Ti4As3 (space group I-43d), (100)-oriented surface / r2SCAN / vacuum work function: 4.17 eV
RhOF (space group P21/c) / r2SCAN / volume per atom: 11.1 Å³/atom
RhScNiO5 (space group P-1) / r2SCAN+U / ΔE_f: -1.83 eV per atom
MoBiS3 (space group Amm2) / r2SCAN+rVV10 / ΔE_f: -0.69 eV per atom
InLaS2 (space group I41/amd) / optB86b-vdW / ΔE_f: -1.45 eV per atom
Sc7Si3 (space group I4/mcm) / r2SCAN / total magnetic moment per atom: 0.00 μB per atom
Y2CaBa2C3 (space group P63/mmc) / r2SCAN / total magnetic moment per atom: 0.00 μB per atom
T2-Al2MgC2 (space group P-3m1) / derived from diffusion Monte Carlo on cohesion (with LDA's fixed nodes) and from the RPA on formation and cohesion (on r2SCAN's orbitals) / RPA underestimation of the cohesive energy: 0.26 eV per atom
Ag5S3 (space group C2) / r2SCAN+rVV10 / total magnetic moment per atom: 0.00 μB per atom
BaAg4O3 (space group Ibam) / r2SCAN / ΔE_f: -0.85 eV per atom
Rb3KB4F16 (space group Pm) / HSE06 / calculated band gap E_g: 10.38 eV
NbNF2 (space group P-3m1) / r2SCAN+rVV10 / theoretical density: 5.18 g/cc / energy relative to competing phases: 213 meV/atom / cohesive energy: 5.59 eV per atom
BiSnMn2 (space group Pnma) / r2SCAN / K_0: 57 GPa
HfFe3Ag2As4 (space group P21/m) / r2SCAN+rVV10 (remark: the magnetic order is undecided) / maximum on-site magnetic moment: 2.96 μB / saturation magnetization: 0.18 T / magnitude of the spin polarization at the Fermi level: 9 % / energy of the lowest non-ferromagnetic order relative to the ferromagnetic state: -69 meV per magnetic atom
OsFeO4 (space group I41md) / r2SCAN+U / calculated band gap E_g: 0.15 eV
CdCaSe2 (space group R-3m) / r2SCAN / theoretical density: 5.25 g/cc / energy relative to competing phases: 77 meV/atom / cohesive energy: 3.52 eV per atom
FeLi3N2 (space group Ibam) / r2SCAN / theoretical density: 3.16 g/cc / cohesive energy: 3.73 eV per atom
In3NiO6 (space group P21/c) / r2SCAN+U / calculated E_g^dir: 1.33 eV
Ta2O2N (space group P-6c2) / r2SCAN / ΔE_f: -2.24 eV per atom
GeSeS (space group P21/c) / r2SCAN+rVV10 / theoretical density: 3.61 g/cc / energy relative to competing phases: 15 meV/atom / cohesive energy: 3.62 eV per atom [measured: GeSeS (β): density 3.6 g/cm³ (phase obtained by shock compression)]
MoTiO4F2 (space group P21/m), gap: HSE06, wavelength: 589, thickness: 500 / r2SCAN+rVV10 with independent particles and HSE06's gap / polarization anisotropy of the absorption onset: 0.48 eV / α(589 nm): 0.00 per μm / theoretical maximum solar cell efficiency for a film 500 nm thick: 0.0 % / IPA optical dielectric constant: 4.59 / V-number: 20.7
AlMg2CuTe4 (space group I-4) / r2SCAN / rigidity modulus: 19 GPa / elastic modulus: 49 GPa
Ca3Mg2Fe(CO3)6 (space group P-1) / r2SCAN+U / K_0: 99 GPa
RhHfO4 (space group P21/m) / r2SCAN / ΔE_f: -2.19 eV per atom
Re3HSe4 (space group C2/m) / r2SCAN+rVV10 / K_0: 52 GPa
In2GeTe4 (space group P3) / r2SCAN+rVV10 / theoretical density: 5.85 g/cc / energy relative to competing phases: 18 meV/atom / cohesive energy: 3.08 eV per atom
Ti5Si3 (space group I4/mcm) / r2SCAN / total magnetic moment per atom: 0.00 μB per atom
InYbBaF7 (space group P2/c) / r2SCAN (remark: with spin-orbit coupling) / energy relative to competing phases: 98 meV/atom
InCdMgCuSe4 (space group I-4) / r2SCAN+rVV10 / rigidity modulus: 19 GPa / elastic modulus: 51 GPa
NiYCaF7 (space group P21/m) / r2SCAN+U / total magnetic moment per atom: 0.00 μB per atom
Ni2Sr4O7 (space group C2/m) / r2SCAN+U / rigidity modulus: 60 GPa / elastic modulus: 153 GPa
Au2VN (space group P3m1) / r2SCAN (remark: the magnetic order is undecided) / maximum on-site magnetic moment: 0.44 μB / saturation magnetization: 0.03 T / magnitude of the spin polarization at the Fermi level: 7 % / energy of the lowest non-ferromagnetic order relative to the ferromagnetic state: 0.0 meV per magnetic atom